How well do first-principles methods describe breyite (CaSiO3) (P-1)?

Longitudinal speed of sound: calculated: r²SCAN 6.75 km/s | expt.: 7.48 km/s (wollastonite)
Lattice thermal conductivity at 300 K: calculated: Boltzmann equation in r2SCAN 2.97 W/(m K); r²SCAN 3 W/(m K) | expt.: 2.5 W/(m K) (thermal conductivity, wollastonite); 4.03 W/(m K) (thermal conductivity, wollastonite, polycrystal, 298 K, average over crystal orientations)